Computed values

HSE predicts that the CuIrMg4 (101) surface [P4/mmm] (9.1 Å film) has a work function φ of 3.06 eV. BLYP gives the RhIr3 (100) surface [I4/mmm] (9.5 Å film) a work function φ of 4.90 eV. HSE predicts that the Al2Ga2PSb3 (010) surface [Cm] (8.4 Å film) has a computed E_gap of 1.37 eV. DFT-LDA predicts that the B1 YSe (001) surface (11.4 Å film) has a D(E) averaged from about 0.2 eV below to about 0.2 eV above EF of 0.512 states/eV per atom. r²SCAN predicts that the Au4HfSc (010) surface [C2/m] (5.3 Å film) has a ⟨dNN⟩ of 2.784 Å, a distance between the top and bottom atomic planes of the slab of 3.496 Å and a shortest interatomic distance d_min of 2.773 Å. SG4 predicts that the V2ZrCaO8 (100) surface [I-4m2] (10.5 Å film) has an EA of 4.65 eV. MGGAC gives a Cd-on-Zn substitution in ZnFeLa2C [P4/mmm] (1 in 6) a spin polarization near EF of 0.89 %, a net spin magnetic moment per cell of 8.822 μB and a largest local spin magnetic moment μ_spin of 2.375 μB. HISS predicts that the Nb5Ta6 (100) surface [C2/m] (5.9 Å film) has a D(E) averaged from about 0.2 eV below to about 0.2 eV above EF of 0.842 states/eV per atom. r²SCAN+D3(BJ) predicts that a Sb-on-Se substitution (site 2 of 5) in Al4Ga4Te3Se5 [P3m1] (1 in 20) has a lattice parameter along the a axis of 3.898 Å, a unit cell dimension c of 32.89 Å, an avg. dopant–NN distance (3 neighbors) of 2.595 Å and a change in cell volume per atom of 0.298 %. HLE16 predicts that Br substituting for O (site 1 of 3) in moganite (SiO2) [C2/c] (1 in 24) has a net spin magnetic moment per cell of 1.001 μB and a largest local spin magnetic moment μ_spin of 0.396 μB. MACE-MPA-0 (machine-learned potential) gives Nb substituting for V in Ta2V3Co [R-3m] (1 in 12) an energy of substitution of 0.78 eV. GGA-PBEsol predicts that the Cd2BaCs2Se4 (010) surface [C2/m] (6.7 Å film) has a VBM depth below vacuum of 3.33 eV. r²SCAN predicts that PdRh5Y6 [Cmmm] has a D(E) averaged from about 0.4 eV below to about 0.4 eV above EF of 0.475 states/eV per atom. r²SCAN+rVV10 predicts that an Ag-on-Ni substitution (8-fold site) in Ni3Sb2As2 [P21/c] (1 in 12) has a D(E) averaged from about 0.4 eV below to about 0.4 eV above EF of 0.490 states/eV per atom. HSE predicts that the PtGeSb (010) surface [P21/c] (6.4 Å film) has an EA of 4.34 eV. MACE-MPA-0 (machine-learned potential) predicts that a K-on-Sr substitution (12-fold site) in n = 2 Ruddlesden–Popper Ti2Sr3O7 (1 in 6) has an energy of substitution of 4.06 eV.